With optB86b-vdW on r2SCAN geometries, we obtain for iridium impurity atoms dissolved in Mo$_2$C in Pbcn (element-rich limits at μ$_i$ = μ$_i$(pure element) or where a vacancy formation energy reaches zero, other compounds neglected) (remark: not checked against measurements; a lower, disordered structure isn't counted; this route is in doubt) a Mo-rich equilibrium activation enthalpy of interstitial diffusion, with its most stable site as the zero of energy of 4.97 eV and a C-rich equilibrium activation enthalpy of interstitial diffusion, with its most stable site as the zero of energy of 5.25 eV. Calculations on dissolved Ta in V2N in P-31m (rich limits set by the pure elements or spontaneous vacancies, ignoring other compounds) with r²SCAN (remark: not checked against measurements; this route is in doubt) yield a V-rich equilibrium activation enthalpy of interstitial diffusion, with its most stable site as the zero of energy of 6.99 eV and a N-rich equilibrium activation enthalpy of interstitial diffusion, with its most stable site as the zero of energy of 8.63 eV.